First-principles data

compound	system	functional	remark	distance between the film's outermost cation plane and the first electrode plane [angstrom]	first-layer buckling of the electrode [angstrom]	QTAIM charge per unit area on the closer half of the electrode [e/nm²]	mean Bader charge on the outermost oxygen atoms of the film [e]	signed distance from the film's outermost cation plane to its outermost oxygen atom (outward positive) [angstrom]
shorted metal-ferroelectric-metal structure of Pca2_1 Hf$_{0.5}$Zr$_{0.5}$O$_{2}$(001) with Mo(110) as top and bottom electrodes	8 cation planes thick, ordered alloy, bcc Mo strained to fit the film, abrupt single-domain model, polarization counted from cubic fluorite, with Zr in place of all the outermost cations at its top interface, polarized toward the top interface, at the interface that the polarization points away from	r2SCAN+rVV10	not checked against measurements	2.81	0.27	3.18	-1.24	1.49